Q: What does r2SCAN+rVV10 give for WO2F2 [R3m]?
A: The ΔEf is -2.58 eV per atom.

Q: What does r2SCAN give for Fe2ReWB2 [Pmn21]?
A: The ΔEf is -0.25 eV per atom.

Q: What does PBE give for Ta2Zr5B13 [P-6m2]?
A: The ΔEf is -0.90 eV per atom.

Q: What does r2SCAN give for WZrO4F2 [P1]?
A: The ΔEf is -3.09 eV per atom.

Q: What does r2SCAN give for ordered Rb0.5K0.5CuF3 [P4/m]?
A: The ΔEf is -2.38 eV per atom.

Task: estimate the r2SCAN result for TaLuSr2O6 [P21/m].
Answer: ΔEf -3.44 eV per atom

Q: What does r2SCAN+rVV10 give for ordered SrSe0.5S0.5 [I41/amd]?
A: The ΔEf is -2.43 eV per atom.

Task: estimate the r2SCAN result for Cu3BaAsS [P3m1].
Answer: ΔEf -0.66 eV per atom

Q: What does r2SCAN+U+rVV10 give for VMnNaO4 [Pnma]?
A: The ΔEf is -2.31 eV per atom.

Q: What does r2SCAN+rVV10 give for KSbSeS [Cc]?
A: The ΔEf is -0.82 eV per atom.

Q: What does r2SCANh give for Fe2CsTeSe2 [Cmcm]?
A: The ΔEf is -0.81 eV per atom.

Q: What does PBE give for Na3NpO4 [Fmmm]?
A: The ΔEf is -2.26 eV per atom.